DFT results

TiCl4/TaC(100) adsorption system with a bare substrate, not dissociated, surface concentration 0.78E14 cm-2
functional: vdW-DF2
shortest interfacial Ti-C bond, adsorbate Ti to substrate C: 2.00 angstrom